Computed values

## Ag<sub>3</sub>Ir<sub>2</sub> (R-3m, No. 166)
SevenNet-l3i5 (machine-learned potential) results
VRH shear modulus G: 38.31 GPa
modulus of elasticity (Hill average): 106.0 GPa
elastic tensor component C<sub>11</sub>: 287.9 GPa
elastic tensor component C<sub>12</sub>: 153.7 GPa
elastic tensor component C<sub>13</sub>: 99.60 GPa
elastic tensor component C<sub>33</sub>: 168.9 GPa

## TiPSe (Immm)
PET-OMat-S (machine-learned potential) results
VRH shear modulus G: 65.73 GPa
modulus of elasticity (Hill average): 162.2 GPa
polycrystalline Poisson's ratio ν (Hill average): 0.233
speed of sound (longitudinal, polycrystalline): 6.034 km/s
isotropic aggregate V<sub>S</sub>: 3.558 km/s
θ<sub>D</sub> from elastic constants: 458.1 K

## Ba4SbI5 (C2/m)
PET-OMat-S (machine-learned potential) results
VRH shear modulus G: 5.29 GPa
modulus of elasticity (Hill average): 13.23 GPa
polycrystalline Poisson's ratio ν (Hill average): 0.251
speed of sound (longitudinal, polycrystalline): 1.986 km/s
isotropic aggregate V<sub>S</sub>: 1.145 km/s
θ<sub>D</sub> from elastic constants: 100.3 K

## Sn<sub>4</sub>GeTe<sub>5</sub> (I4, No. 79)
PBEsol results
VRH shear modulus G: 27.38 GPa
modulus of elasticity (Hill average): 67.92 GPa
elastic tensor component C<sub>11</sub>: 122.6 GPa
elastic tensor component C<sub>12</sub>: 19.50 GPa
elastic tensor component C<sub>13</sub>: -0.39 GPa

## LaAcCs<sub>2</sub>S<sub>3</sub>O (Pm, No. 6)
PBEsol results
VRH shear modulus G: 18.54 GPa
modulus of elasticity (Hill average): 47.22 GPa
polycrystalline Poisson's ratio ν (Hill average): 0.274
speed of sound (longitudinal, polycrystalline): 3.438 km/s
isotropic aggregate V<sub>S</sub>: 1.919 km/s

## Al<sub>3</sub>Ga<sub>2</sub>P<sub>3</sub>Sb<sub>2</sub> (Imm2, No. 44)
PET-OMAD-S (machine-learned potential) results
VRH shear modulus G: 36.47 GPa
modulus of elasticity (Hill average): 92.34 GPa
polycrystalline Poisson's ratio ν (Hill average): 0.266
H<sub>V</sub> (empirical estimate): 5.507 GPa
speed of sound (longitudinal, polycrystalline): 5.375 km/s
isotropic aggregate V<sub>S</sub>: 3.035 km/s

## Ni<sub>3</sub>FeS<sub>4</sub> (P-43m, No. 215)
MACE-MPA-0 (machine-learned potential) results
VRH shear modulus G: 22.87 GPa
modulus of elasticity (Hill average): 60.68 GPa
elastic tensor component C<sub>11</sub>: 109.3 GPa
elastic tensor component C<sub>12</sub>: 32.96 GPa
elastic tensor component C<sub>44</sub>: 16.01 GPa
polycrystalline Poisson's ratio ν (Hill average): 0.327

## Pd<sub>5</sub>ScSb (P4/mmm, No. 123)
SevenNet-l3i5 (machine-learned potential) results
VRH shear modulus G: 38.91 GPa
modulus of elasticity (Hill average): 106.1 GPa
elastic tensor component C<sub>11</sub>: 167.4 GPa
elastic tensor component C<sub>12</sub>: 105.1 GPa
elastic tensor component C<sub>13</sub>: 115.9 GPa
elastic tensor component C<sub>33</sub>: 162.1 GPa

## Si<sub>2</sub>Ge<sub>3</sub>C (Imm2, No. 44)
HSE06 results
VRH shear modulus G: 78.77 GPa
modulus of elasticity (Hill average): 189.4 GPa
polycrystalline Poisson's ratio ν (Hill average): 0.202
H<sub>V</sub> (empirical estimate): 11.89 GPa
speed of sound (longitudinal, polycrystalline): 6.893 km/s
isotropic aggregate V<sub>S</sub>: 4.212 km/s

## CuSnAs2 (I-42d)
MACE-MPA-0 (machine-learned potential) results
VRH shear modulus G: 20.22 GPa
modulus of elasticity (Hill average): 54.54 GPa
elastic tensor component C<sub>11</sub>: 77.18 GPa
elastic tensor component C<sub>12</sub>: 51.05 GPa
elastic tensor component C<sub>13</sub>: 51.42 GPa
elastic tensor component C<sub>33</sub>: 78.58 GPa

## Sc<sub>5</sub>GdTeO<sub>12</sub> (P1, No. 1)
PBEsol results
VRH shear modulus G: 75.20 GPa
modulus of elasticity (Hill average): 195.7 GPa
highest Γ-point phonon frequency of the simulation cell: 718.1 1/cm
maximum local spin moment: 6.819 μ_B
energy of mixing ΔE<sub>mix</sub> (reference states: Gd<sub>6</sub>TeO<sub>12</sub> and Sc<sub>6</sub>TeO<sub>12</sub>, both in space group R-3): 14.52 meV/atom
polycrystalline Poisson's ratio ν (Hill average): 0.301

## CdZnSrF<sub>6</sub> (P312, No. 149)
WC results
VRH shear modulus G: 21.87 GPa
modulus of elasticity (Hill average): 59.35 GPa
highest Γ-point phonon frequency of the simulation cell: 433.7 1/cm
energy of mixing ΔE<sub>mix</sub> (reference states: SrZn<sub>2</sub>F<sub>6</sub> and SrCd<sub>2</sub>F<sub>6</sub>, both in space group P-31m): 6.493 meV/atom
polycrystalline Poisson's ratio ν (Hill average): 0.357
speed of sound (longitudinal, polycrystalline): 4.646 km/s

## BiSb<sub>3</sub>Se<sub>4</sub>Te<sub>2</sub> (Pm, No. 6)
rVV10 results
VRH shear modulus G: 20.45 GPa
modulus of elasticity (Hill average): 51.26 GPa
polycrystalline Poisson's ratio ν (Hill average): 0.253

## AlPtMo<sub>3</sub>Nb<sub>3</sub> (Pmm2, No. 25)
PET-OMat-S (machine-learned potential) results
VRH shear modulus G: 75.77 GPa
modulus of elasticity (Hill average): 200.7 GPa
polycrystalline Poisson's ratio ν (Hill average): 0.325
speed of sound (longitudinal, polycrystalline): 5.433 km/s
isotropic aggregate V<sub>S</sub>: 2.769 km/s
θ<sub>D</sub> from elastic constants: 362.4 K

## Mo3Cu2Al (P4/mmm)
PET-OMat-S (machine-learned potential) results
VRH shear modulus G: 45.78 GPa
modulus of elasticity (Hill average): 127.2 GPa
elastic tensor component C<sub>11</sub>: 314.1 GPa
elastic tensor component C<sub>12</sub>: 122.8 GPa
elastic tensor component C<sub>13</sub>: 146.1 GPa
elastic tensor component C<sub>33</sub>: 264.2 GPa

## InGa3BAs5 (R3m)
PET-OMat-S (machine-learned potential) results
VRH shear modulus G: 35.04 GPa
modulus of elasticity (Hill average): 88.52 GPa
elastic tensor component C<sub>11</sub>: 106.2 GPa
elastic tensor component C<sub>12</sub>: 39.01 GPa
elastic tensor component C<sub>13</sub>: 32.93 GPa
elastic tensor component C<sub>33</sub>: 141.0 GPa